antipolar orthorhombic (Pbca) HfO2 with La on 9.38% of the cation sites and P on 9.38% of the cation sites, stress-free, one quasi-random Hf26La3P3O64 cell by LDA (remark: not checked against measurements) -> energy relative to the monoclinic phase 47.7 meV per formula unit
bare TiN(100), W atom (bonded to O and 4 Cl, and to N of the surface) of intact adsorbed WOCl4, coverage 0.86 per nm² by r²SCAN ΔSCF on r²SCAN+rVV10 geometries (remark: its lab check passed, but had no case like this; its calibration, in a metal, may not carry over; less sure for a transition metal in a compound) -> core-level W 4f7/2 binding energy (from the Fermi level, calibrated to one measured line) 32.98 eV
Sb in place of one Co atom 3.8 Å below the Co/Si-terminated CoSi2(110) surface by BEEF-vdW on rescaled rev-vdW-DF2 geometries (remark: the same calculation in rev-vdW-DF2 missed its lab check on pure metals) -> substitution energy (Sb taken from gaseous SbH3 minus 3/2 H2, Co returned to ferromagnetic solid Co) 2.49 eV
reaction Co(EtCp)2* → Co(EtCp)* + (EtCp)* on Co(0001) by harmonic transition-state theory on rev-vdW-DF2 (remark: this method missed its lab check on barriers; the path may rise further; only an estimate, as no saddle converged) -> log10 of the forward rate constant in s⁻¹ (200 °C) -1.0, log10 of the forward rate constant in s⁻¹ (300 °C) 1.4, log10 of the forward rate constant in s⁻¹ (400 °C) 3.0, log10 of the backward rate constant in s⁻¹ (300 °C, per site at unit coverages) -11.2, log10 of the reaction probability per collision from the gas (300 °C) -2.2
amorphous SiBCN with 8% H and one added Sb atom, mean of per-cell minimum-energy sites by r²SCAN (remark: not checked against measurements; the glass is a bond-switching model; the guest binds to a flaw of the glass in some cells; charge or spin leaves the guest in some cells; an electronic state is unsure) -> transition level above valence band (0/-1) 1.64 eV
the gas-phase protolysis ReF6 + HI → ReF5I + HF by ωB97X-D3(BJ) -> Re-I distance (new bond in the first product) 2.56 Å, Re-I Mayer bond order (new bond in the first product) 1.31, Hirshfeld charge on the Re in the first product 0.77 e, H-F distance (new bond in the second product) 0.93 Å, H-F Mayer bond order (new bond in the second product) 0.97
alpha-aluminum oxide (space group R-3c), Ga-Cl pair (Ga(Al)–Cl(O)), charge +2, spin 1/2, about C1 symmetry, nucleus: Cl with 3 Al at 2.14 to 2.27 Å and 1 Ga at 2.33 Å, part of the defect, 2.76 Å from the atom with the most spin by HSE06 (remark: the isotropic part lacks core polarization; in a test radical the isotropic part was over 25% off the all-electron value) -> isotropic ³⁵Cl hyperfine coupling a -0.31 MHz, axial ³⁵Cl hyperfine coupling b (A∥ = a + 2b) 1.79 MHz
amorphous In-Ga-Zn oxide (In:Ga:Zn = 1:3:6), Zn atom (bonded to 4 O at 1.95 to 2.05 Å), defect-free, quenched sample 7 by r²SCAN (remark: such values missed their lab check; a learned potential made the glass) -> quadrupole coupling C_Q of ⁶⁷Zn 18.7 MHz, field-gradient asymmetry η 0.60
MgCl2(s) (space group R-3m), etch reaction MgCl2(s) + 2 H2O(g) → Mg(OH)2(g) + 2 HCl(g) by ωB97M-V//r²SCAN+rVV10 (remark: only r2SCAN+rVV10 has a lab check's verdict) -> overall reaction energy per atom removed 4.44 eV
monoclinic ZrO2 (space group P21/c), Ge on Zr's site next to Si on Zr's site, charge -1, spin 1/2, about C1 symmetry, nucleus: O with 1 Ge at 1.82 Å and 2 Zr at 2.11 to 2.18 Å, 1.82 Å from the atom with the most spin by HSE06 (remark: this charge is never the stable one) -> principal ¹⁷O hyperfine value (smallest in size) -36.3 MHz, principal ¹⁷O hyperfine value (middle in size) -36.8 MHz, principal ¹⁷O hyperfine value (largest in size) -68.1 MHz, core-polarization part of the isotropic ¹⁷O hyperfine coupling 7.82 MHz
diamond cubic silicon, substitutional Ir (Ir(Si)), charge state -1, free-carrier scattering neglected by r²SCAN + T-matrix and Boltzmann transport (remark: this method missed its lab check on dopants that give free carriers; rough, as it's largely extrapolated to long waves; rough, as its electronic state depends on the k-points) -> lattice thermal conductivity at 300 K (1e21 defects/cm³) 9.07 W/(m K)
product complex of the gas-phase ligand exchange Rh(hfac)(CO)2 + Zn(C2H5)2 → Rh(C2H5)(CO)2 + Zn(C2H5)(hfac), singlet; hfac: hexafluoroacetylacetonate by PW6B95-D3(BJ)//ωB97X-D3(BJ) (remark: not checked against measurements) -> enthalpy at 298 K relative to the separated reactants -77.5 kJ/mol
reaction of HF with H3O⁺ in water that breaks the Si-O bond of SiH(CH3)2-OSiH3 (cluster model of a silylated oxide or low-k film), with 3 extra waters treated explicitly, 1 mol L⁻¹ preassembled etchant, direct pathway involving no adduct by PBE0-D3(BJ)/SMD//B3LYP-D4 (remark: this method missed its lab check; the change with temperature is unreliable) -> log10 of the Eyring rate per bond in s⁻¹ (80 °C, 1 mol/L of preassociated etchant) 0.5
bare Pt(111) substrate, ordered monolayer of the amine C6H7N (R-NH2 → RNH2*, R = phenyl), areal density 4.28 nm⁻², 2-molecule supercell by rev-vdW-DF2 (remark: this kind of calculation missed its lab check; such changes were mostly too negative; not every molecule is bonded to the surface) -> change in work function on coating -2.03 eV
HfI4 + HBr → HfBrI3 + HI (gas-phase protonolysis) by PW6B95-D3(BJ)//ωB97X-D3(BJ) (remark: the same calculation in ωB97M-V missed its lab check on activation energies) -> activation enthalpy at 298 K (from separated reactants, singlet path) 16.9 kJ/mol
H interstitial near the o-Hf0.5Zr0.5O2(100)/a-Al2O3 interface, d = 1.4 Å from interface 1 into a-Al2O3, bonding: 1 O (q = +1), 1 Hf + 1 Zr (q = -1) by HSE06 (remark: one site in one model; the H stays a proton, with its electrons on the stack's own atoms) -> net spin moment (charge state 0) 1 μB, length of the H atom's shortest bond, to O (charge state 0) 0.997 Å, intrinsic atomic orbital (IAO) charge of the H atom (charge state 0) 0.39 e, largest Hirshfeld spin of one atom, on Zr (charge state 0) 0.40 μB
gallium vacancy near the interface of Al2SiO5 with the (0001) surface of GaN, depth 3.5 Å in the GaN, Ga-polar (0001) face against Al2SiO5, interface 1 by r²SCAN (remark: one site in one model; the defect moves or rebonds away from this site; includes a wider rearrangement of the stack; an unsure charge correction; the same calculation in HSE06 missed its lab check) -> transition level above valence band of GaN (+4/+3) 0.22 eV
aqueous equilibrium [V(H2O)6]³⁺ + C6H5O7³⁻ ⇌ [V(C6H5O7)(H2O)3] + 3 H2O, ligand, in any protonation state: citrate by ωB97M-V/C-PCM//B3LYP-D4 with no outer waters (remark: the same calculation in ωB97M-V/SMD missed its lab check) -> log10 of the binding constant at 25 °C 57.8
amorphous In-Ga-Zn-O (In:Ga:Zn = 3:1:1), In atom (bonded to 6 O; 3.49 Å from the defect) at an O vacancy holding one H (charge +1; as H on metal; the missing O was bonded to 1 In and 2 Ga; nearest metals Ga at 1.9 Å, Ga at 2.2 Å, In at 2.8 Å, In at 3.4 Å and In at 3.5 Å) by r²SCAN (remark: not checked against measurements; a learned potential made the glass; without the cell's charged background, about 0.2 eV higher per unit of positive charge; with the core hole its sign may differ) -> initial-state In 1s binding-energy shift (relative to its element's mean in the defect-free film) -0.32 eV, initial-state In 1s binding-energy shift (relative to the same atom without the defect) 0.14 eV
bare Cu2O(111), reaction TiCl4 → TiCl3* + Cl* (dissociative adsorption), 1.24 nm² cell by r²SCAN+rVV10 (remark: other bonds change too; charges from the smooth valence density) -> total Bader charge of the atoms that came from the gas (at the transition state) -0.24 e, total Bader charge of the atoms that came from the gas (with the products adsorbed) -0.21 e
2H-MoTe2 (P63/mmc) with Nb on 4.17% of the Mo sites (5.4×10²⁰ cm⁻³), bulk layered crystal, periodic array of neutral dopants, at the undoped r2SCAN+rVV10 lattice by r²SCAN on r²SCAN+rVV10 geometries (remark: not checked against measurements) -> change from spin-orbit coupling in the Fermi level's depth in the band (undoped host with as many holes in rigid bands) -0.018 eV
formation of Hf(N(CH3)2)3(SiCl3) and HN(CH3)2 from Hf(N(CH3)2)4 and SiHCl3 in the gas phase by ωB97X-D3(BJ) -> Hf-N distance (reacting bond in the first reactant) 2.05 Å, Hf-N Mayer bond order (reacting bond in the first reactant) 1.04, Hirshfeld charge on the Hf in the first reactant 0.70 e, H-Si distance (reacting bond in the second reactant) 1.47 Å, H-Si Mayer bond order (reacting bond in the second reactant) 0.94
amorphous oxide of In and Zn in the atomic ratio 2:1, O atom (bonded to 4 In; 3.90 Å from the defect) at interstitial H (charge -1; as H on metal; nearest metals In at 1.8 Å, Zn at 2.2 Å, Zn at 2.5 Å, In at 2.7 Å and In at 3.0 Å) by r²SCAN (remark: not checked against measurements; a learned potential made the glass; usually not the lowest form at this charge; includes a lasting rearrangement of the glass; without the cell's charged background, about 0.2 eV higher per unit of positive charge; with the core hole its sign may differ) -> initial-state O 1s binding-energy shift (relative to its element's mean in the defect-free film) 0.00 eV, initial-state O 1s binding-energy shift (relative to the same atom without the defect) 0.03 eV
Ir(acac)3* -> Ir(CH3C(O)CC(CH3)O)(acac)2* + H* on Ir(211), acac precoverage 1.1 per nm², 1.82 nm² cell, acac: acetylacetonate by RPBE//rev-vdW-DF2 (remark: the reactant is unbound in this method, so this means little) -> activation barrier from the adsorbed reactant 0.92 eV